Calculated properties

Calculations on the band of the bend of OH bonded to Si (mixed with the Si-O stretch of OH bonded to Si; the lower in wavenumber of 2 such; 3 modes per cell) at the reacting site after the step O-H* + HfCl4 → O-HfCl3* + HCl on amorphous SiO2 with 4.1 OH per nm² (1.5 nm² cell) with r²SCAN+rVV10 (remark: such values missed their lab check in r2SCAN+rVV10; one small patch, and a learned potential made the glass; the product may have lower forms) yield an intensity-weighted average harmonic wavenumber of 882 cm⁻¹.